compound & symmetry & system & functional & remark & result \\
\hline
hydrogenated amorphous silicon carbonitride (SiCN:H) with 21% H (modelled as Si46N32C26H28) & - & reaction Si-H + H2O → Si-OH + H2 of one molecule with one Si-H bond, at one 1.49 Å bond picked for a low transition state and for a low product, with the attacked Si bonded to 1 H and 3 N, and the leaving H to 1 Si & PBE0-D3(BJ) on r2SCAN+rVV10 geometries & the glass is a bond-switching model; this glass's gap and easiest reactions may be those of defects & computed HOMO–LUMO gap at Γ of the initial molecule-free cell 3.19 eV; computed HOMO–LUMO gap of the reactant-complex cell at Γ 3.21 eV; computed Γ-point band gap of the cell at the transition state 3.15 eV; computed E$_{g}$(Γ) of the product cell 3.19 eV \\
monoclinic HfO2 & P21/c & F on O's site next to N on O's site, charge -1, spin 1/2, on the O site with 4 Hf at a mean 2.20 Å and the O site with 3 Hf at a mean 2.08 Å, about C1 symmetry, nucleus: Hf with 7 O at 2.05 to 2.26 Å, 5.65 Å from the atom with the most spin & HSE06 & - & local spin population from Voronoi analysis 0.011 electrons; atomic s spin population ρ$_{s}$ (PAW sphere) 0.001 electrons; N$_{d}$↑ − N$_{d}$↓ in the atom's PAW sphere 0.010 electrons \\